Simulation summary

Q: What does r²SCAN give for Mg2Ru5AlB2 [P4/mbm]?
A: The Ru 4d electron count per atom (filled states) is 7.5, the band center ε_4d − E_F of occupied Ru states is -2.43 eV, the Al 3p electron count per atom (filled states) is 2.2, the band center ε_3p − E_F of occupied Al states is -3.41 eV, the B 2p electron count per atom (filled states) is 2.4 and the band center ε_2p − E_F of occupied B states is -4.16 eV.